[HSE06] tetragonal Mg2Y (space group I41/amd), (001) facet, t_film = 13.8 Å: density of states within about 0.2 eV of the Fermi energy = 0.842 states/eV per atom
[HSEsol] tetragonal CoNiP2Sr (space group I-4m2): density of states within about 0.2 eV of the Fermi energy = 0.354 states/eV per atom, degree of spin polarisation around E_F = 17.50 %, largest local spin magnetic moment μ_spin = 1.418 Bohr magnetons
[PBEsol] rhombohedral CuPt2Zn (space group R-3m): density of states within about 0.2 eV of the Fermi energy = 0.473 states/eV per atom, average Fermi velocity = 7.092 10⁵ m/s, G_H = 71.57 GPa, VRH-averaged elastic modulus E = 193.1 GPa, elastic stiffness coefficient c11 = 322.7 GPa, elastic stiffness coefficient c12 = 144.3 GPa
[LDA] monoclinic Pd7Pt3 (space group C2/m), (100) facet, t_film = 6.9 Å (remark: doubtful): density of states within about 0.2 eV of the Fermi energy = 2.047 states/eV per atom
[vdW-DF3-opt2] orthorhombic InPd2RhSn2Y3 (space group Amm2): density of states within about 0.2 eV of the Fermi energy = 0.551 states/eV per atom
[optPBE-vdW] hexagonal AsLa2Pd2Si (space group P-6m2), (11-20) facet, t_film = 4.3 Å: density of states within about 0.2 eV of the Fermi energy = 0.763 states/eV per atom
[r2SCAN] tetragonal CaCu4Ni2 (space group I4/mmm), (101) facet, t_film = 11.3 Å: density of states within about 0.2 eV of the Fermi energy = 0.508 states/eV per atom
[rMS-RPBEl] Sc4Ru3Ga (space group R-3m), (10-10) surface, 6.5 Å film: density of states within about 0.2 eV of the Fermi energy = 0.649 states/eV per atom